Q: What does PET-OMat-S (machine-learned potential) give for the (100) surface of Co6Pd (space group I4/mmm) (3.8 Å film)?
A: The surface energy is 2.25 J/m2.

Q: What does GGA-PBEsol give for Ti2VC2 (space group C2/m)?
A: The bulk modulus is 204 GPa.

Task: estimate the GGA-PBEsol result for UNCl (space group P4/nmm).
Answer: formation energy -1.61 eV/atom

Task: estimate the rVV10 result for an ultrathin sheet of PdSnSe4 (space group C2/m) (2 layers).
Answer: calculated band gap 0.46 eV

Task: estimate the PBEsol+DMFT result for WFe2Al(110) (space group P4/mmm) (4.0 Å film).
Answer: largest lasting moment of a d shell in the paramagnet 1.010 μB, largest instantaneous moment of a d shell 2.029 μB and mass enhancement of the quasiparticles 2.328

Task: estimate the GGA-PBEsol result for a substitutional Au impurity at the Pt site in LiLaPtSn (space group F-43m) (1 in 8).
Answer: substitution energy 0.96 eV

Task: estimate the HSE result for Al2PN (space group P4/mmm).
Answer: calculated band gap 0.00 eV

Task: estimate the rSCAN result for MoSiGe (space group P3_212).
Answer: onset of strong absorption (10 per μm) 1.099 eV, reflectance at 589 nm 52.92 %, refractive index at 193 nm 2.299 and extinction coefficient at 193 nm 3.630

Q: What does r²SCAN give for MgGaAlSe2Te2 (space group C2)?
A: The formation energy is -0.84 eV/atom.

Q: What does SevenNet-l3i5 (machine-learned potential) give for Cd2Hg2ZnTe5(100) (space group I-4m2) (4.5 Å film)?
A: The surface energy is 0.10 J/m2.

Task: estimate the r²SCAN result for Zr substituting for Nb in K2TaNbO6 (space group Cm) (1 in 4).
Answer: lattice constant a 5.688 Å, lattice constant b 5.686 Å, lattice constant c 8.058 Å, mean distance from the doped site to its 6 nearest neighbours 2.091 Å and change in volume per atom 1.390 %

Task: estimate the HSE result for Cd3Zn2Te5 (space group I-4m2).
Answer: formation energy -0.60 eV/atom